With ωB97M-V/SMD//B3LYP-D4, we obtain for the conversion of [B(OH)₄]⁻ and H₂O₂ to [B(OH)₃(OOH)]⁻ and H₂O in water (1 molar in pure water, molecules treated as undissociated, explicit solvent omitted) (remark: checked against only a few measurements) a Gibbs free energy of reaction at 25 °C of -12.8 kJ mol⁻¹ and an electronic reaction energy ΔE of -23.8 kJ mol⁻¹. Calculations on an O atom (bonded to 1 In and 3 Zn; 3.38 Å from the defect) at an O vacancy (charge 0; the missing O was bonded to 3 In and 1 Zn; nearest metals In at 2.0 Å, In at 2.0 Å, In at 2.7 Å, Zn at 2.7 Å and Zn at 2.9 Å) in non-crystalline In-Zn oxide of metal composition In:Zn = 1:3 with r²SCAN (remark: not checked against measurements; a learned potential made the glass; it may ionize in a larger cell; with the core hole its sign may differ) yield an initial-state O 1s binding energy relative to the average for oxygen in the defect-free film of -0.33 eV and an O 1s binding energy shift in the initial-state approximation, relative to the same atom without the defect of 0.02 eV.